Simulation summary

Task: estimate the r2SCAN meta-GGA result for Ca1 Sb2 Te4 (R3m).
Answer: net magnetic moment 0.00 μB per atom

Task: estimate the r²SCAN+rVV10 result for Ca1 Ge1 La1 (P63/mmc).
Answer: volume 27.2 Å³ per atom

Q: What does r²SCAN+U give for Cr2 Li3 Mn1 O6 (P-1)?
A: The largest atomic moment is 3.32 μB, the magnetisation is 0.00 T and the lead of parallel spins over the best other order is -45 meV per magnetic atom.

Task: estimate the the study of a defect (r²SCAN+rVV10, against HSE06's band edges) result for a Rh_Si center in Ag1 Cd1 Cu1 Si1 Te4 (I-4).
Answer: defect's formation energy in mid-gap, under the growth that favours it 2.09 eV

Task: estimate the DFT (PBEsol) result for niobium.
Answer: net magnetic moment 0.00 μB per atom

Q: What does r²SCAN+rVV10 give for CdAlBO4 (Pnma)?
A: The net magnetic moment is 0.00 μB per atom.

Q: What does r2SCAN meta-GGA give for In2 O6 Sn1 Zn1 (Ibca)?
A: The volume is 12.4 Å³ per atom.

Task: estimate the HSE06 hybrid DFT result for As1 Ni1 O4 Rb1 (R-3).
Answer: theoretical band gap 4.77 eV